Calculated properties

At the r²SCAN+rVV10 level, tetragonal K2PtI2Br4 (I4/mmm) shows a theoretical minimum direct energy gap of 0.86 eV and a theoretical band-gap energy (incl. SOC) of 0.62 eV.